the isolated neutral O–Tl diatomic system (lowest-energy state found, zero impact parameter, as a function of c.m. collision energy) was studied in scalar-relativistic CCSD(T) (remark: not checked against measurements; lacks spin-orbit coupling, which matters here), where its r_min(E = 1 eV) equals 1.548 Å, its r_min(E = 3 eV) equals 1.486 Å, its r_min(E = 10 eV) equals 1.355 Å, its r_min(E = 30 eV) equals 1.178 Å, its r_min(E = 100 eV) equals 0.939 Å and its r_min(E = 300 eV) equals 0.717 Å. Within scalar-relativistic LDA, the isolated neutral Hf–W diatomic system (lowest-energy state found, zero impact parameter, as a function of c.m. collision energy) (remark: not checked against measurements; lacks spin-orbit coupling, which matters here) is found to have a r_min(E = 1 eV) of 1.711 Å, a r_min(E = 3 eV) of 1.664 Å, a r_min(E = 10 eV) of 1.550 Å, a r_min(E = 30 eV) of 1.390 Å and a r_min(E = 100 eV) of 1.175 Å.